With r2SCAN+rVV10, we obtain for Y3AlO6 (space group Cmc2_1) a magnetization M of 0.00 μB per atom.